1. α-Al2O3 in R-3c, Ca on Al's site next to interstitial H, charge +2, C1 symmetry: PBEsol at r2SCAN's lattice d(H–O) at the defect 1.012 Å, H···O distance from the defect H atom to the nearest acceptor it points toward 1.697 Å